Computed values

Formula, Space group, Case, Theory, Remark, Result
dissociation of adsorbed CH3OH into adsorbed CH2OH and H on O-precovered Mo(110) (10.7 O atoms per nm²), -, surface cell area 1.12 nm², optB88-vdW//rev-vdW-DF2, not checked against measurements; the layer rearranges into a lower form than its reference; the layer has a lower arrangement that the search missed, "energy change of the surface reaction, each species adsorbed on its own 0.25 eV"
a Si vacancy near the interface of pseudomorphic Si on Si0.75Ge0.25(001), -, "7.4 Å into the Si from interface 1, at a site bonded to 4 Si", hybrid DFT (HSE06), one site in one model; this method missed its lab check, "isotropic Si-29 hyperfine coupling constant of the atom with the largest spin density, charge state +1 -284.3 MHz"
corundum (alumina), -, "interstitial Ru atom, charge 0, spin 1, about S6 symmetry, nucleus: O with 4 Al at 1.86 to 1.98 Å, 4.68 Å from the atom with the most spin, mean of 6 alike", PBEsol on HSE06 geometries, the ground state is unsure, isotropic hyperfine interaction with the oxygen-17 nucleus -2.36 MHz; electron–nuclear dipolar coupling constant T for ¹⁷O (A∥ = A_iso + 2T) -0.26 MHz; ¹⁷O quadrupole coupling constant 2.18 MHz; net unpaired spin inside the atomic Voronoi polyhedron 0.003 electrons
Al2Ca, "Fd-3m, cubic", vacancy–O defect pair (v_Ca–O_i), DFT (r2SCAN), -, relaxation volume in a 192-site supercell 3.5 Å^3; d_min(defect–Al) 1.81 Å; O defect to vacant-site-center distance 3.25 Å; QTAIM charge of the O defect atom -1.77 e
bare C54-phase TiSi2(001), -, "N atom (in C6H18N3Ti; bonded to 2 C and Ti) of reacted TiCp(NMe2)3 (split into C6H18N3Ti (on Si and Ti) and C5H5 (on Ti)), areal coverage of 0.64 per square nanometer", PBEsol ΔSCF on r²SCAN+rVV10 geometries, "not checked against measurements; the thin slab distorts; the surface is metastable, as it has a lower form; other products may be lower; a charge-transfer final state, so the main line may lie higher", "core-level N 1s binding-energy shift (relative to N bonded to 2 C and Ti in gaseous TiCp(NMe2)3, after adding the adsorbate-free surface's work function) -1.10 eV"
"antipolar orthorhombic (Pbca) ZrO2 with Al on 12.5% of the cation sites and compensating vacancies on 3.12% of the O sites, with the dopants filling adjacent cation planes in turn, normal to the polar phase's a axis", -, "Zr28Al4O62 supercell, cell shape and volume relaxed to zero stress", DFT-LDA, not checked against measurements, smallest pseudocubic lattice constant 4.973 Å; median of the three pseudocubic lattice parameters 5.012 Å; longest pseudocubic lattice parameter 5.135 Å
"transfer of the Cp ring from adsorbed Al(N(CH3)2)2(Cp) to the Al-terminated RuAl(100) surface, leaving Al(N(CH3)2)2*", -, -, optB88-vdW//rev-vdW-DF2, "the same calculation in rev-vdW-DF2 missed its lab check; an adsorbate's ring lies on the surface, and has nearly left its metal", "E_TS − E_IS, with the adsorbed reactant as initial state 0.45 eV"
one Hf atom on an unsupported 1H-MoS2 monolayer in which a single Mo is replaced with Re, -, -, r²SCAN+rVV10, this method missed its lab check; a lower state that displaces an atom of the sheet isn't counted, "E_bind at the most favourable binding site, free-atom reference, positive when bound 4.61 eV; adsorption energy at the most stable site relative to bulk Hf, negative if more stable than the bulk 2.08 eV; ΔE_min (ref. adatom on pristine sheet) -1.81 eV"
OsAl, "Pm-3m, cubic", "Re diffusion by exchange with a vacancy, begun from Re on an Os site and an Os vacancy, lowest pair configuration with Re relocated to an Al site", optB86b-vdW on r²SCAN geometries, not checked against measurements; the host rearranges differently round the pair and the lone vacancy, solute–vacancy binding energy (positive = attractive) -0.05 eV
amorphous indium gallium zinc oxide with an atomic ratio of In:Ga:Zn = 4:1:1, -, "Zn atom (bonded to 4 O; 3.67 Å from the defect) at an O vacancy holding one H (charge -1; as H on metal; the missing O was bonded to 3 In; nearest metals In at 2.0 Å, In at 2.1 Å, In at 2.3 Å, In at 3.1 Å and In at 3.3 Å)", DFT (r2SCAN), "not checked against measurements; a learned potential made the glass; metals trap two of the electrons, and in HSE06 such forms are almost never as stable as charge +1; includes a lasting rearrangement of the glass; without the cell's charged background, about 0.2 eV higher per unit of positive charge; with the core hole its sign may differ", initial-state chemical shift of the Zn 1s binding energy from its mean in the defect-free film -0.07 eV; initial-state chemical shift of the Zn 1s XPS binding energy from the same atom's defect-free value -0.20 eV
hafnium nitride, "Fm-3m, cubic", "Rh diffusion by exchange with a vacancy, replacing hafnium, with a hafnium-site vacancy as its partner", DFT (r2SCAN), -, Bader charge on Rh at the saddle point -0.25 e; m_Rh at the TS 0 μB; transition-state relaxation volume 5.7 Å^3; shortest Rh–N separation in the transition-state geometry 2.02 Å; shortest Rh–Hf separation in the transition-state geometry 2.60 Å
the gas-phase dissociative electron attachment e⁻ + Mg(SiMe3)Cl → Mg(SiMe3)⁻ + Cl, -, -, CCSD(T)//ωB97X-D3(BJ), not checked against measurements, 0 K thermochemical threshold energy 3.86 eV
hydroxylated (111) surface of bixbyite-type In2O3 with a bridging OH coverage of 3.4 nm⁻², -, "Al atom (in AlCl2; bonded to 2 Cl, and to 2 O of the surface) of the adsorbed product of the step O-H* + AlCl3 → O-AlCl2* + HCl, areal coverage of 0.56 per square nanometer", HSE06 ΔSCF on r²SCAN+rVV10 geometries, "its lab check passed, but had no case like this; its calibration, in a metal, may not carry over; the product may have lower forms", binding energy E_b of the aluminum 2p3/2 level with respect to the vacuum level of the surface without adsorbates (calibrated to one measured line) 78.70 eV
"Si-Ge bond breaking by H2O, with assistance from H3PO4, in the water-solvated SiH(OH)2-GeH3 cluster model of SiGe", -, "1 M etchant, 3 more waters treated explicitly, associative channel", r²SCAN-D4/SMD//B3LYP-D4, this method missed its lab check; ωB97M-V's barriers for Ge and SiGe are far above those from measured etch rates, "ΔG‡(25 °C, largest rise from reactants or any earlier minimum) 76.4 kJ/mol; log10(k_Eyring/s⁻¹) per bond at 25 °C with 1 mol/L etchant -0.6"
hexagonal lanthanum oxide, "P-3m1, trigonal", "Sr–F defect pair (Sr_La–F_O), charge +1, spin 1/2, on the O site with 6 La at a mean 2.73 Å, about C1 symmetry, nucleus: O with 5 La at 2.79 to 2.83 Å, 1 Sr at 2.83 Å and 6 O at 2.98 to 3.19 Å, with the most spin", hybrid DFT (HSE06), "a lower, rearranged state exists", p-orbital spin population in the atom's PAW sphere 0.674 electrons
monoclinic zirconia, "P21/c, monoclinic", "interstitial Ag atom, in the most stable geometry along its diffusion pathway", DFT (PBEsol), a rival form or path lies close; not checked against measurements, "relaxation volume at charge +2, Fermi level at the top of the valence band 11.3 Å^3; relaxation volume (charge state +2, electron reservoir at the CBM) 13.2 Å^3"